PbGe₁₃ [I4̄m2] / GGA-PBEsol / elastic constant C33: 97.98 GPa / elastic constant C44: 45.82 GPa / Poisson's ratio (Voigt–Reuss–Hill average): 0.249 / longitudinal wave velocity of the polycrystalline aggregate: 4.415 km/s / transverse wave speed cT in a polycrystalline solid: 2.552 km/s / Debye temperature from elastic constants: 292.3 K
NbWGe₂Si₂ [P4mm] / GGA-PBEsol / elastic constant C33: 401.9 GPa / elastic constant C44: 186.6 GPa / orientationally averaged unscreened plasma frequency: 3.692 eV / in-plane Drude plasma frequency: 4.284 eV / intraband plasma frequency ωp (E ∥ c): 2.047 eV / orientationally averaged ρλ figure of merit: 21.60 10⁻¹⁶ Ω m²
RbAg₂RhF₆ [R3̄] / GGA-PBEsol / elastic constant C33: 37.30 GPa / elastic constant C44: 14.03 GPa / Poisson's ratio (Voigt–Reuss–Hill average): 0.357 / longitudinal wave velocity of the polycrystalline aggregate: 3.270 km/s / transverse wave speed cT in a polycrystalline solid: 1.541 km/s / Debye temperature from elastic constants: 203.2 K
Nb₂W₃ [R3̄m] / HSE / elastic constant C33: 346.8 GPa / elastic constant C44: 111.7 GPa / Poisson's ratio (Voigt–Reuss–Hill average): 0.353 / longitudinal wave velocity of the polycrystalline aggregate: 5.087 km/s / transverse wave speed cT in a polycrystalline solid: 2.424 km/s / Debye temperature from elastic constants: 319.4 K
SrMgSn₃ [I4̄m2] / GGA-PBEsol / elastic constant C33: 68.66 GPa / elastic constant C44: 5.18 GPa / Poisson's ratio (Voigt–Reuss–Hill average): 0.413 / longitudinal wave velocity of the polycrystalline aggregate: 3.056 km/s / transverse wave speed cT in a polycrystalline solid: 1.174 km/s / Debye temperature from elastic constants: 129.2 K
Y3Cu2Al [P4/mmm] / GGA-PBEsol / elastic constant C33: 107.3 GPa / elastic constant C44: 42.40 GPa / orientationally averaged unscreened plasma frequency: 3.257 eV / in-plane Drude plasma frequency: 3.463 eV / intraband plasma frequency ωp (E ∥ c): 2.800 eV / orientationally averaged ρλ figure of merit: 19.44 10⁻¹⁶ Ω m²
CsKPF₆ [P3m1] / GGA-PBEsol / elastic constant C33: 9.62 GPa / elastic constant C44: 5.44 GPa / Poisson's ratio (Voigt–Reuss–Hill average): 0.270 / longitudinal wave velocity of the polycrystalline aggregate: 2.494 km/s / transverse wave speed cT in a polycrystalline solid: 1.400 km/s / Debye temperature from elastic constants: 177.0 K
Li₂AgPSe₄ [I4̄2m] / GGA-PBEsol / elastic constant C33: 38.09 GPa / elastic constant C44: 8.78 GPa / maximum phonon frequency at Γ (simulation cell): 418.0 cm-1 / Poisson's ratio (Voigt–Reuss–Hill average): 0.379 / longitudinal wave velocity of the polycrystalline aggregate: 3.373 km/s / transverse wave speed cT in a polycrystalline solid: 1.490 km/s
TaZrMoS6 [P3m1] / r2SCAN+D3(BJ) / elastic constant C33: 48.02 GPa / elastic constant C44: 10.73 GPa / Poisson's ratio (Voigt–Reuss–Hill average): 0.264
MoAs [P6̄m2] / r²SCAN / elastic constant C33: 420.8 GPa / elastic constant C44: 153.7 GPa / maximum phonon frequency at Γ (simulation cell): 288.0 cm-1 / Poisson's ratio (Voigt–Reuss–Hill average): 0.251 / longitudinal wave velocity of the polycrystalline aggregate: 6.344 km/s / transverse wave speed cT in a polycrystalline solid: 3.658 km/s
ZrP₂O₆F₂ [P3̄m1] / HSE06+D3(BJ) / elastic constant C33: 18.54 GPa / elastic constant C44: 26.00 GPa / Poisson's ratio (Voigt–Reuss–Hill average): 0.193
Zr2WV3 [R-3m] / GGA-PBEsol / elastic constant C33: 242.5 GPa / elastic constant C44: 38.20 GPa / orientationally averaged unscreened plasma frequency: 3.968 eV / in-plane Drude plasma frequency: 3.775 eV / intraband plasma frequency ωp (E ∥ c): 4.329 eV / orientationally averaged ρλ figure of merit: 8.666 10⁻¹⁶ Ω m²